Ti<sub>4</sub>InBiN<sub>2</sub> in P-6m2, hexagonal, phosphorus-on-nitrogen substitution (P<sub>N</sub>), 1 in 8; HISS; mean density of states in a window of roughly ±0.4 eV centred on E<sub>F</sub>: 0.430 states/eV per atom
TaSi<sub>7</sub>C<sub>8</sub> in R3m, rhombohedral, nitrogen-on-carbon substitution (N<sub>C</sub>) (site 7 of 8), 3.12% N; r2SCAN meta-GGA; mean density of states in a window of roughly ±0.4 eV centred on E<sub>F</sub>: 0.107 states/eV per atom
Ta<sub>3</sub>MoC<sub>2</sub> in P3m1, trigonal, neutral native carbon interstitial (C<sub>i</sub>), 24-atom cell; v2-sregTM; mean density of states in a window of roughly ±0.4 eV centred on E<sub>F</sub>: 0.356 states/eV per atom
YAuSi in P63mc, neutral Au vacancy, 24-atom cell; HSE06 hybrid DFT; mean density of states in a window of roughly ±0.4 eV centred on E<sub>F</sub>: 0.268 states/eV per atom